Calculated properties

low-density amorphous structure of InGaZnO₄ at 5.24 grams per cubic centimetre, Zn atom (bonded to 4 O; 3.43 Å from the defect) at interstitial H (charge +1; as a hydroxyl; nearest metals Ga at 2.4 Å, In at 2.6 Å, Zn at 3.2 Å, Zn at 3.4 Å and Ga at 3.8 Å)
functional: HSE06 on r²SCAN geometries
remark: such values missed their lab check; a learned potential made the glass; the structure isn't a minimum in HSE06
⁶⁷Zn C_Q: 28.2 MHz